{"formula": "C16H21NOTi", "sg": "No. 2", "xc": "r²SCAN+rVV10", "electron density of states mass [m_e]": 19, "effective density of conduction states at 300 K [per cm³]": 2.1e+21, "distance to the next conduction band [eV]": 0.00, "hole mass [m_e]": 8.7, "hole density of states mass [m_e]": 7.6, "effective density of valence states at 300 K [per cm³]": 5.2e+20}
{"formula": "Ir2CrMo", "sg": "No. 25", "xc": "r2SCAN", "sizes of spin moments (with spin-orbit coupling, Cr) [μB]": 2.52}
{"formula": "Nb2SrLiO6F", "sg": "No. 119", "xc": "r²SCAN shifted to the HSE06 gap", "onset of direct absorption at 1 per μm [eV]": 4.16, "calculated onset above band gap [eV]": 0.77, "onset of direct absorption at 10 per μm [eV]": 4.44, "direct absorption at 589 nm [per μm]": 0.00, "efficiency of an ideal solar cell 0.5 μm thick by direct absorption [%]": 0.0}
{"formula": "CsC3ON3", "sg": "No. 14", "xc": "r2SCAN", "hole mass (along a) [m_e]": 4.5, "hole mass (normal to the ab plane) [m_e]": 12}
{"formula": "InCo2Nb2Sb", "sg": "No. 122", "xc": "r2SCAN", "electrons per atom (filled shells, Nb 4d)": 4.3, "band centre from the valence band top (filled shells, Nb 4d) [eV]": -2.14, "electrons per atom (filled shells, Co 3d)": 7.9, "band centre from the valence band top (filled shells, Co 3d) [eV]": -1.70, "electrons per atom (filled shells, In 5s)": 1.1, "band centre from the valence band top (filled shells, In 5s) [eV]": -6.11}
{"formula": "Pd9Nb2Mg", "sg": "No. 123", "xc": "r2SCAN", "mean interband ε2 from 800 to 2500 nm": 37}
{"formula": "PmP3O9", "sg": "Cc", "xc": "r2SCAN", "electron effective mass [electron masses]": 0.57}
{"formula": "NiMgP", "sg": "No. 189", "xc": "r2SCAN", "electrons per atom (filled shells, Ni 3d)": 8.9, "band centre from the Fermi level (filled shells, Ni 3d) [eV]": -2.26, "electrons per atom (filled shells, P 3p)": 4.5, "band centre from the Fermi level (filled shells, P 3p) [eV]": -4.48}
{"formula": "Pd2Ni3Nb", "sg": "No. 65", "xc": "r2SCAN", "states at the Fermi level [per eV per atom]": 0.60}
{"formula": "Y2CoIr3Si4", "sg": "P-4m2", "xc": "r2SCAN", "states at the Fermi level [per eV per atom]": 0.51}
{"formula": "IrSnSe4", "sg": "No. 12", "xc": "r²SCAN+rVV10", "volume [Å³ per atom]": 23.2}
{"formula": "Ba(N3)Cl", "sg": "P21/m", "xc": "r2SCAN", "elastic constant (C11) [GPa]": 88.8, "elastic constant (C12) [GPa]": 29.3, "elastic constant (C13) [GPa]": 21.6, "elastic constant (C22) [GPa]": 58.7, "elastic constant (C23) [GPa]": 27.6, "elastic constant (C33) [GPa]": 51.6}